Within DFT (r2SCAN), W9C (C2/m) is found to have an average volume per atom of 15 A^3/atom. Within r2SCAN+rVV10, V<sub>2</sub>OF<sub>2</sub> (P-3m1) is found to have an average volume per atom of 11 A^3/atom.